We ran r2SCAN+rVV10 on isolated Pd atom on defective free-standing ML GaS (one V_S, upper face) (adsorption geometry, approach from the underside) and found that its Bader charge of Pd is 0.00 e, its Hirshfeld moment of Pd is 0.00 μB, its net spin moment is 0 μB, its shortest Pd-S distance is 2.23 Å and its shortest Pd-Ga distance is 2.35 Å. We ran r2SCAN on Pd on Rh's site at the top of the slip by 1/6[11-2] on (111) in Rh in Fm-3m and found that its Bader charge of Pd (on the site nearest the fault plane) is -0.10 e, its distance from Pd to its nearest atom (on the site nearest the fault plane) is 2.663 Å, its Bader charge of Pd (far from the fault) is -0.09 e, its distance from Pd to its nearest atom (far from the fault) is 2.708 Å and its relaxation volume (far from the fault) is 1.1 Å³.